First-principles data

MACE-MPA-0 (machine-learned potential) predicts that CoZnTe2 (#160) has a bulk modulus of 41 GPa.